Calculated properties

When CdInPSe (R3m) is calculated with DFT (r2SCAN), the CBM effective mass is 0.08 m0.